DFT results

ScMn6Sn4Ge2 [P6/mmm] was studied in r2SCAN+DMFT at 600 K with a fixed double counting, paramagnetic, with an assumed rate for phonons, where its resistivity at 600 K by DMFT equals 232 μΩ cm and its paramagnet's Seebeck coefficient at 600 K by DMFT equals -5 μV/K.